DFT results

lizardite (Mg$_{3}$Si$_{2}$O$_{5}$(OH)$_{4}$) (space group #157), mobile electrons | HSE06 + SOC | Seebeck coefficient at 600 K (doping 1e+18 per cm³) -496 μV/K | Seebeck coefficient at 600 K (doping 1e+19 per cm³) -300 μV/K | Seebeck coefficient at 600 K (doping 1e+20 per cm³) -126 μV/K